compound, space group, system, theory, remark, result
silicon (Si), -, carbon at a substitutional site next to sodium in an interstitial position, HSE, the host may rearrange around C_Si–Na_i(0), "Eb (neutral defects, positive means attraction) -0.32 eV"
α-alumina, "R-3c, #167", carbon incorporated on the aluminum sublattice next to the aluminum vacancy, HSE, C_Al–v_Al(-4) may not be converged; v_Al can rearrange into a lower defect, "Eb ((C(Al)-V(Al))^{-4} from C(Al)^{-1} + V(Al)^{-3}, positive means attraction) -0.53 eV"
monoclinic hafnium oxide, -, nitrogen incorporated on the oxygen sublattice next to copper in an interstitial position, PBE0, N_O–Cu_i(+5) may not be converged; the host may rearrange around N_O(+3), "Eb ((N(O)-Cu(i))^{+5} from N(O)^{+3} + Cu(i)^{+2}, positive means attraction) -1.01 eV"
4H-silicon carbide, -, phosphorus incorporated on the carbon sublattice next to sulfur incorporated on the carbon sublattice, HSE, -, "Eb ((P(C)-S(C))^{+3} from P(C)^{+1} + S(C)^{+2}, positive means attraction) -0.92 eV; Eb ((P(C)-S(C))^{+2} from P(C)^{+1} + S(C)^{+1}, positive means attraction) -0.51 eV; Eb ((P(C)-S(C))^{+1} from P(C)^{+1} + S(C)^{0}, positive means attraction) -0.13 eV; Eb ((P(C)-S(C))^{0} from P(C)^{+1} + S(C)^{0} + e⁻, positive means attraction) -0.05 eV"